formula  space group  case  functional  remark  result  measured
tantalum tungsten molybdenum sulfide (TaWMo₂S₈)  Cm  -1.2% biaxial strain in the (100) plane  rev-vdW-DF2  -  density of states within about 0.4 eV of the Fermi energy 0.289 states/eV per atom; strain energy 4.700 meV atom⁻¹; avg. in-plane stress (+ = tension) -3.357 GPa  -
indium antimonide (InSb)  Pmna  +3% uniaxial strain along [001]  rSCAN  -  density of states within about 0.4 eV of the Fermi energy 0.523 states/eV per atom  -
Cu-Rh-Al compound CuRh₅Al₉  R3  at 3 GPa  DFT-r2SCAN  -  density of states within about 0.4 eV of the Fermi energy 0.406 states/eV per atom  -
tantalum iridium silicide (TaIrSi)  Pnma  -  rev-vdW-DF2  -  density of states within about 0.4 eV of the Fermi energy 0.309 states/eV per atom  -
tantalum tin platinum selenide (TaSn₂Pt₂Se₁₀)  P3̄m1  +0.8% uniaxial strain along [1-100]  SCAN+rVV10  -  density of states within about 0.4 eV of the Fermi energy 0.198 states/eV per atom  -
Ta2Cr2AlC3  P63/mmc  +1% biaxial strain in the (0001) plane, other dimensions held  MGGAC  -  density of states within about 0.4 eV of the Fermi energy 0.238 states/eV per atom; electron spin polarization in an energy window around E_F -14.75 %; largest on-site spin moment 1.959 μB  -
uranium arsenide (UAs₂)  Pnma  -  DFT (LDA)  -  density of states within about 0.4 eV of the Fermi energy 2.019 states/eV per atom; electron spin polarization in an energy window around E_F 71.88 %; largest on-site spin moment 1.667 μB  UAs2 (P4/nmm): ordered moment 1.6 μB (for U, 4.2 K)
Zr2Pt2Se5Te3  P3m1  +1.2% biaxial strain in the (0001) plane  r2SCAN+D3(BJ)  -  density of states within about 0.4 eV of the Fermi energy 0.294 states/eV per atom; strain energy 2.998 meV atom⁻¹; avg. in-plane stress (+ = tension) 1.650 GPa  -
barium nickel silicide (BaNiSi)  P2₁3  -  OFR2  -  density of states within about 0.4 eV of the Fermi energy 0.396 states/eV per atom  -
Mg-Hf-Rh-Zn compound MgHfRh₄Zn₂  P4/mmm  P4/mmm order with 33% unlike pairs  DFT-r2SCAN  -  density of states within about 0.4 eV of the Fermi energy 0.331 states/eV per atom; total energy minus that of the P4/mmm configuration in which 100% of pairs are unlike 3.758 meV atom⁻¹  -
tantalum chromium carbide (Ta₄Cr₃C₇)  R3  spins up-up-down  DFT (LDA)  doubtful  density of states within about 0.4 eV of the Fermi energy 0.450 states/eV per atom; largest on-site spin moment 0.001 μB; magnetic energy difference ΔE vs. the FM-start calculation 0.030 meV per Cr atom  -
Ni-Cu-Al compound NiCu₃Al₈  C222  at 12 GPa  LAK  -  density of states within about 0.4 eV of the Fermi energy 0.325 states/eV per atom  -
MoReS₂Te₂  Cm  +2.4% shear strain between [001] and [010]  HSE06+D3(BJ)  -  density of states within about 0.4 eV of the Fermi energy 0.160 states/eV per atom  -
TaHf7N4  P3m1  -0.8% biaxial strain in the (0001) plane  DFT-HSE06  -  density of states within about 0.4 eV of the Fermi energy 0.425 states/eV per atom; strain energy 2.794 meV atom⁻¹; avg. in-plane stress (+ = tension) -3.642 GPa  -
Sr2Au10AlGa  P-4m2  -1% uniaxial strain along [001]  DFT-PBEsol  -  density of states within about 0.4 eV of the Fermi energy 0.344 states/eV per atom; axial stress under uniaxial loading (tensile positive) -1.582 GPa  -
Ba-La-Co-Cu compound Ba₃La₆CoCu₂  P3̄1m  P-31m order with 67% unlike pairs  vdW-DF3-opt1  -  density of states within about 0.4 eV of the Fermi energy 1.583 states/eV per atom  -
tungsten sulfide (WS₃)  P4̄2₁m  -  DFT-PBEsol  -  density of states within about 0.4 eV of the Fermi energy 0.602 states/eV per atom  -
LaCo12  I4/mmm  -  DFT-r2SCAN  -  density of states within about 0.4 eV of the Fermi energy 0.990 states/eV per atom; electron spin polarization in an energy window around E_F -70.14 %; largest on-site spin moment 1.964 μB  -
Co-Pt-Cu compound Co₃Pt₄Cu₅  P3m1  -  DFT-r2SCAN  -  density of states within about 0.4 eV of the Fermi energy 0.648 states/eV per atom; electron spin polarization in an energy window around E_F -30.33 %; largest on-site spin moment 2.099 μB  -
TiSn₃SSe₇  Pm  -1.6% biaxial strain in the (001) plane  r2SCAN+D3(BJ)  -  density of states within about 0.4 eV of the Fermi energy 0.262 states/eV per atom; strain energy 5.021 meV atom⁻¹; avg. in-plane stress (+ = tension) -2.056 GPa  -
cadmium mercury oxide (Cd₅HgO₆)  C2/m  +1.6% biaxial strain in the (001) plane  WC  -  density of states within about 0.4 eV of the Fermi energy 0.307 states/eV per atom  -
Hf-Ta-Ti-Mn compound Hf₄Ta₄Ti₇Mn  P4̄3m  on the lattice of Hf4Ta4MnRu7  r2SCAN+SOC  -  density of states within about 0.4 eV of the Fermi energy 1.371 states/eV per atom  -
Co5Ga6  Immm  +2% uniaxial strain along [100], other dimensions held  DFT-r2SCAN  doubtful: the average over energy may be far from the value at the Fermi level itself, and can even change the other way  density of states within about 0.4 eV of the Fermi energy 0.483 states/eV per atom  -
cubic Fe₃O₄  -  +4.5% shear strain between [110] and [001]  DFT-r2SCAN  doubtful: the cells may be in different spin or electronic states, so their differences needn't come from the stated change  density of states within about 0.4 eV of the Fermi energy 0.356 states/eV per atom; electron spin polarization in an energy window around E_F -75.19 %; strain energy -0.595 meV atom⁻¹  -
La3InN2  P63/mmc  on the lattice of Y3InN2  DFT-PBEsol  -  density of states within about 0.4 eV of the Fermi energy 0.617 states/eV per atom  -
CrPt9Cu2  P4/mmm  -  DFT (LDA)  -  density of states within about 0.4 eV of the Fermi energy 1.043 states/eV per atom; electron spin polarization in an energy window around E_F 15.65 %; largest on-site spin moment 2.130 μB  -
FeNi9Li2  P4/mmm  on the lattice of FeNi9Cu2  DFT-PBEsol  -  density of states within about 0.4 eV of the Fermi energy 1.092 states/eV per atom; electron spin polarization in an energy window around E_F -44.43 %; largest on-site spin moment 2.689 μB  -
ZrNbSe3Te  Pm  +3% biaxial strain in the (001) plane  MS-PBEl  -  density of states within about 0.4 eV of the Fermi energy 0.558 states/eV per atom  -
molybdenum zinc oxide (Mo₂ZnO₄)  Fd3̄m  -0.75% uniaxial strain along [110]  DFT-r2SCAN  -  density of states within about 0.4 eV of the Fermi energy 0.493 states/eV per atom; strain energy 0.197 meV atom⁻¹; axial stress under uniaxial loading (tensile positive) -0.684 GPa  -
Mn5Co6In  Cmmm  -  BEEF-vdW  -  density of states within about 0.4 eV of the Fermi energy 0.748 states/eV per atom; electron spin polarization in an energy window around E_F 65.92 %; largest on-site spin moment 2.999 μB  -
Pb₅SnS₅Te  P3m1  -0.5% biaxial strain in the (0001) plane  DFT (LDA)  -  density of states within about 0.4 eV of the Fermi energy 0.064 states/eV per atom  -
Mg-Ta-Ru-Cu compound MgTaRuCu  P4₂22  -  DFT-PBEsol  -  density of states within about 0.4 eV of the Fermi energy 0.593 states/eV per atom; energy relative to the ordered F4̄3m structure -50.68 meV atom⁻¹  -